Calculated properties

amorphous HfO2 with 6.7 OH/nm², reaction O-H* + Y(MeCp)3 → O-Y(MeCp)2* + MeCpH (Y(MeCp)3 = tris(methylcyclopentadienyl)yttrium) at a full inhibitor layer of (dimethylamino)trimethylsilane (bound by SiMe3(NMe2) + H* → SiC3H9* + C2H7N; 2.5 per nm²), surface cell area 1.19 nm², p = 10 Pa by transition-state theory on HSE06-D3(BJ)//r²SCAN+rVV10 (remark: not checked against measurements; a surface atom is drawn up, over an unknown barrier; one patch of a glass that a learned potential made; with estimated vibrations) → Arrhenius activation energy of desorption of the gaseous product (250 °C) 0.57 eV, log10 of the rate constant of desorption of the gaseous product in s⁻¹ (250 °C) 11.6
amorphous SiO2 with 4.1 OH/nm², reaction CoCp(CO)2 → Co(C5H5)(CO)* + CO (CoCp(CO)2 = dicarbonyl(cyclopentadienyl)cobalt) at a full inhibitor layer of acetic acid (bound by AcOH + OH* → C2H3O2* + H2O; 3.4 per nm²), slab cell with a surface area of 1.45 nm² by optB88-vdW//r²SCAN+rVV10 (remark: not checked against measurements; from a constrained structure, not a true saddle; one patch of a glass that a learned potential made; the slab has a lower form) → transition-state energy (relative to the separated reactants) 1.53 eV, activation barrier (from the adsorbed state) 2.35 eV, shift of the transition-state energy by the inhibitor (inhibited less uninhibited surface, each at its best site) 0.35 eV
bare TiN(100), reaction Mo(CO)6 → Mo(CO)5* + CO* at a full inhibitor layer of hexafluoroacetylacetone (enol) (bound by Hhfac → C5HO2F6* + ½ H2; 2.8 per nm²), 1.78 nm² cell, gas at 10 Pa by transition-state theory on rev-vdW-DF2//r²SCAN+rVV10 (remark: not checked against measurements; from a constrained structure, not a true saddle; its electronic state is in doubt; the final products' energy is unknown; with estimated vibrations) → log10 of the net rate per site in s⁻¹, ignoring competing reactions (150 °C) -61.0, log10 of the net rate per site in s⁻¹, ignoring competing reactions (250 °C) -49.7, log10 of the net rate per site in s⁻¹, ignoring competing reactions (350 °C) -42.0
clean W(110), reaction MoO2Cl2 → MoOCl2* + O* at a full inhibitor layer of aniline (bound by aniline → C6H6N* + ½ H2; 2.7 per nm²), slab cell with a surface area of 1.48 nm² by r²SCAN+rVV10 (remark: not checked against measurements; a higher saddle may lie on the way; from a constrained structure, not a true saddle; other bonds change too) → transition-state energy (relative to the separated reactants) -3.18 eV, shift of the transition-state energy by the inhibitor (inhibited less uninhibited surface, each at its best site) 1.85 eV
clean Cu(111), (tert-butylimido)tris(dimethylamido)tantalum adsorbed, slab cell with a surface area of 1.48 nm² by optB88-vdW//r²SCAN+rVV10 (remark: not checked against measurements) → molecular adsorption energy (negative if bound) -1.61 eV
clean Ru(0001), reaction Hf(NMe2)4 → Hf(NMe2)3* + NMe2* (Hf(NMe2)4 = tetrakis(dimethylamido)hafnium) at a full inhibitor layer of p-toluidine (bound by toluidine → C7H8N* + ½ H2; 1.9 per nm²), slab cell with a surface area of 1.57 nm² by r²SCAN+rVV10 (remark: not checked against measurements; the inhibitors move aside, over an unknown barrier) → reaction energy (from the separated reactants to the adsorbed products) 0.18 eV
bare Mo(110), Mo(CO)6 adsorbed on a full inhibitor layer of acetic acid (bound by AcOH → C2H3O* + O* + ½ H2; 3.9 per nm²), less one molecule per cell,, 1.54 nm² cell by r²SCAN+rVV10 (remark: not checked against measurements) → molecular adsorption energy (negative if bound) -0.80 eV
amorphous WO3 slab with a surface OH density of 4.1 per nm², modeling the native oxide on tungsten, reaction C4H10O3P* + H2 → BuPO3H2 + H* at a full inhibitor layer of butylphosphonic acid (bound by BuPO3H2 + OH* → PC4H10O3* + H2O; 1.4 per nm²), surface cell area 1.46 nm², p = 10 Pa by transition-state theory on HSE06-D3(BJ)//r²SCAN+rVV10 (remark: r2SCAN+rVV10 missed its lab check on layers' densities and losses; a lower path may exist; one patch of a glass that a learned potential made) → Arrhenius activation energy of the reaction from the adsorbed state (250 °C) 2.17 eV, log10 of the rate constant of the reaction from the adsorbed state in s⁻¹ (250 °C) -10.4, log10 of the reverse rate constant in s⁻¹ (250 °C) 2.9, log10 of the reaction probability per collision (250 °C) -23.7